chalcopyrite CuGaTe2 in I-42d by DFT-r2SCAN → shear modulus μ 28 GPa, E-modulus 72 GPa; vs experiment: Young's modulus = 60.4 GPa (chalcopyrite, ultrasound)
monoclinic Pb$_2$Hg$_3$CrO$_8$ in P2$_1$/c by r²SCAN+rVV10 → volumetric mass density 8.76 g/cm³, energy relative to competing phases 0 meV per atom, cohesive energy of the solid 3.66 eV per atom
tetragonal Mn$_2$CoH$_5$ in I4mm by r²SCAN+rVV10 → magnetization M 0.00 Bohr magnetons per atom
La3ThO5N in Pm by DFT-HSE06 → heat of formation -3.21 eV per atom